Computed values

At the r2SCAN+rVV10 level, Bi3Sb [Im-3m, cubic] shows a modulus of rigidity (G) of 23 GPa and an elastic modulus (E) of 60 GPa.

At the r2SCAN level, Au2GaSb [P-6m2, hexagonal] shows a modulus of rigidity (G) of 11 GPa and an elastic modulus (E) of 32 GPa.

According to r2SCAN+U, BeCuO2 [P42/mmc, tetragonal] has a modulus of rigidity (G) of 68 GPa and an elastic modulus (E) of 182 GPa.

At the r2SCAN+U+rVV10 level, LiCuO2 [P21/c] shows a modulus of rigidity (G) of 65 GPa and an elastic modulus (E) of 159 GPa.

According to r2SCAN+rVV10, Bi8Cd4Sr9Te [Pbam, orthorhombic] has a modulus of rigidity (G) of 21 GPa and an elastic modulus (E) of 53 GPa.

According to r2SCAN, CuIn7Na6Se14 [R3, rhombohedral] has a modulus of rigidity (G) of 23 GPa and an elastic modulus (E) of 57 GPa.

At the r2SCAN level, tetragonal CeC2 [I4/mmm] (no spin) shows a modulus of rigidity (G) of 31.8 GPa and an elastic modulus (E) of 86.9 GPa.

At the r2SCAN+rVV10 level, Pt3Te4 [R3m] shows a modulus of rigidity (G) of 18 GPa and an elastic modulus (E) of 48 GPa.

At the r2SCAN+rVV10 level, Ti5Ru5Sb [P3m1] shows a modulus of rigidity (G) of 92 GPa and an elastic modulus (E) of 239 GPa.

At the PBEsol level, HfMgN3Nb [Imm2, orthorhombic] shows a modulus of rigidity (G) of 176 GPa and an elastic modulus (E) of 429 GPa.

At the r2SCAN level, O4PtSn [P2/m, monoclinic] (nonmagnetic calculation) shows a modulus of rigidity (G) of 91.9 GPa and an elastic modulus (E) of 241 GPa.

At the r2SCAN+rVV10 level, TaTe4Tl3 [I-43m, cubic] shows a modulus of rigidity (G) of 8 GPa and an elastic modulus (E) of 20 GPa.

According to r2SCAN, O12Ti3W2 [Pbcn, orthorhombic] has a modulus of rigidity (G) of 32 GPa and an elastic modulus (E) of 81 GPa.

At the r2SCAN level, Be2HfO4 [C222, orthorhombic] shows a modulus of rigidity (G) of 110 GPa and an elastic modulus (E) of 283 GPa.

According to r2SCAN, BeMgS2 [Pca21, orthorhombic] has a modulus of rigidity (G) of 36 GPa and an elastic modulus (E) of 93 GPa.

According to r2SCAN, FeO2 [P42/mnm] has a modulus of rigidity (G) of 71 GPa and an elastic modulus (E) of 181 GPa.

At the r2SCAN level, MgP4 (magnesium tetraphosphide) [P21/c, monoclinic] shows a modulus of rigidity (G) of 42 GPa and an elastic modulus (E) of 104 GPa.

According to PBEsol, Hf2InPt2Sb [P-4m2, tetragonal] has a modulus of rigidity (G) of 67 GPa and an elastic modulus (E) of 174 GPa.

According to r2SCAN+U, O4Pt2Ti [I41/amd, tetragonal] has a modulus of rigidity (G) of 29 GPa and an elastic modulus (E) of 80 GPa.

At the r2SCAN level, N36Sc17Ti18 [I-4m2, tetragonal] shows a modulus of rigidity (G) of 185 GPa and an elastic modulus (E) of 443 GPa.

According to r2SCAN, As2CuLuZn [P3m1, trigonal] has a modulus of rigidity (G) of 41 GPa and an elastic modulus (E) of 107 GPa.

According to r2SCAN, Ag2LiPd2 [P63/mmc, hexagonal] has a modulus of rigidity (G) of 39 GPa and an elastic modulus (E) of 104 GPa.

At the r2SCAN level, Fe6LaNi2Sb24Tl [R-3, rhombohedral] shows a modulus of rigidity (G) of 65 GPa and an elastic modulus (E) of 158 GPa.

According to r2SCAN, PdGaAs [F-43m] has a modulus of rigidity (G) of 2.8 GPa and an elastic modulus (E) of 8.2 GPa.

At the r2SCAN level, B2Be2O5 [P21, monoclinic] shows a modulus of rigidity (G) of 159 GPa and an elastic modulus (E) of 377 GPa.

According to r2SCAN, ε-titanium monoxide has a modulus of rigidity (G) of 145 GPa and an elastic modulus (E) of 360 GPa.

At the r2SCAN level, half-Heusler PdSnTi shows a modulus of rigidity (G) of 53 GPa and an elastic modulus (E) of 141 GPa.

According to r2SCAN+rVV10, antiperovskite NSbSr3 has a modulus of rigidity (G) of 43 GPa and an elastic modulus (E) of 101 GPa.

At the LDA level, Ba3F12Nd2 [P-6, hexagonal] shows a modulus of rigidity (G) of 30 GPa and an elastic modulus (E) of 79 GPa.

According to r2SCAN+rVV10, LiPtTiTl [F-43m, cubic] has a modulus of rigidity (G) of 48 GPa and an elastic modulus (E) of 129 GPa.

At the PBEsol level, Sc6Zr2HC6O [Fm-3m] shows a modulus of rigidity (G) of 133 GPa and an elastic modulus (E) of 321 GPa.

According to r2SCAN, Ti2MoCu [P4/nmm] has a modulus of rigidity (G) of 30 GPa and an elastic modulus (E) of 83 GPa.